crystal  symmetry  case  theory  remark  result
rutile GeO₂  P4₂/mnm  nitrogen–nitrogen complex (N_O–N_O), charge -1, spin 1/2, about C1 symmetry, nucleus: Ge with 5 O at 1.89 to 1.90 Å and 1 N at 1.92 Å, 1.92 Å from the atom with the most spin  DD-PBE0 on HSE06 geometries  -  germanium-73 quadrupole coupling constant (QCC) -16.9 MHz; spin density integrated over the atom's Voronoi cell -0.005 electrons
the gas-phase dissociative electron attachment e⁻ + AsMe2(OiPr) → AsMe2 + OiPr⁻  -  -  PBE0-D3(BJ)//ωB97X-D3(BJ)  not checked against measurements  thermochemical onset at 0 K 1.34 eV